Computed values

F-modified H-Si(111) (originally one H on each top Si, 7.8 F/nm² in place of H), recoil ejection of F from the surface, PKA: outermost F with 1 F–Si bond to the surface, E_PKA = 6.778 eV, direction: outward normal, cell: 1.15 nm², temperature: 0 K, one trajectory | r²SCAN molecular dynamics | kinetic energy of the fluorine atom's motion normal to the surface at 6.83 fs into the trajectory: 4.98 eV | kinetic energy of the fluorine atom's motion normal to the surface at 15.28 fs into the trajectory: 2.96 eV | kinetic energy of the fluorine atom's motion normal to the surface at 24.37 fs into the trajectory: 1.79 eV | kinetic energy of the fluorine atom's motion normal to the surface at 38.71 fs into the trajectory: 1.01 eV | kinetic energy of the fluorine atom's motion normal to the surface at 57.13 fs into the trajectory: 0.67 eV